DFT results

When TiO2:Nd (rutile, 2 Nd_Ti + 1 V_O in 8 f.u.) (lowest in energy of the arrangements tried, cell shape and volume relaxed, space group P1) is calculated with DFT (LDA) (remark: not checked against measurements; the rutile cell is partly reconstructed; 4f levels left out), the calculated band gap is 2.6 eV.
We ran rev-vdW-DF2//r2SCAN+rVV10 on H2 adsorbed on a full inhibitor layer of diethyl sulfide (bound by Et2S → C2H5S* + C2H5*; 2.6 per nm²) on bare Mo(110) (1.54 nm² cell) (remark: r2SCAN+rVV10 missed its lab check on layers' densities and losses; the reference surface relaxed to a lower form) and found that its molecular adsorption energy (negative if bound) is -0.07 eV.